| formula | space group | system | functional | remark | result |
|---|---|---|---|---|---|
| PdAuAgCu | P4mm | - | PBEsol | - | elastic constant C13 154.6 GPa; elastic constant C33 176.6 GPa; elastic constant C44 74.31 GPa; Drude plasma energy (mean over directions) 6.731 eV; Drude plasma energy (in the basal plane) 6.700 eV; Drude plasma energy (along c) 6.792 eV |
| wurtzite CdSe | P63mc | +1.12% shear strain between [1-100] and [0001] | r2SCAN | - | energy relative to the unstrained cell 0.145 meV/atom; shear stress 0.144 GPa |
| In3GaTeS3 | Pm | +0.5% biaxial strain in the (001) plane | PET-MAD-S 1.6 (machine-learned potential) | - | volume 26.2 Å³/atom |
| MoP2 | Cmc21 | -1.5% uniaxial strain along [100] | PBEsol | without LO-TO splitting | highest zone-center phonon 529 cm-1 |
| Cs3ClBr2 | P-3m1, #164 | - | r2SCAN | without LO-TO splitting | highest zone-center phonon 124 cm-1 |
| CsZnBiF6 | P312, #149 | - | LDA | doubtful | hole mass (harmonic mean over directions) 6.302 m_e |
| FeSbO4 | Cmmm | - | HSE06 | - | magnetic moment 0.83 μB/atom |
| ordered Ta5Mo0.5W0.5 | C2/m, #12 | - | r2SCAN | - | density 16.42 g/cm³; mean distance to the nearest neighbour 2.800 Å; lattice constant a 5.710 Å; lattice constant b 9.224 Å; lattice constant c 8.503 Å; β of the conventional cell 109.4 ° |